Calculations on the (103) surface of CaCo2Ge2 [I4/mmm] (ending in Co over Ge) with r2SCAN yield a surface formation energy of 1.2 J/m².
With r2SCAN, we obtain for a (001)-oriented Zn₂AuCa₅ surface [I4/mcm] (terminated by a half-occupied layer of Au over 2 Ca) a surface formation energy of 0.7 J/m².
With r2SCAN, we obtain for the (11-1) surface of M-type GdTaO4 [C2/c] (ending in O over Gd) a surface formation energy of 1.3 J/m².
With r2SCAN, we obtain for the (20-1) surface of Zn3Mn3O8 [C2/m] (ending in half a plane of Zn over Zn and O) a surface formation energy of 1.3 J/m².
Calculations on a (110)-oriented Ga₁₂Mn surface [Im-3m] (terminated by a half-occupied layer of Ga over 4 Ga) with r2SCAN yield a surface formation energy of 0.8 J/m².
Calculations on the (100) surface of C5H6N3NaO7 [P21/m] (ending in 2 H over H2O4) with r²SCAN+rVV10 yield a surface formation energy of 0.2 J/m².
Calculations on a (011)-oriented Na₂TeO₃ surface [P2₁/c] (terminated by O over Te) with r2SCAN yield a surface formation energy of 0.2 J/m².
Calculations on a (111)-oriented fluorite-type Al₂Cu surface (terminated by Al over Cu) with r2SCAN yield a surface formation energy of 1.4 J/m².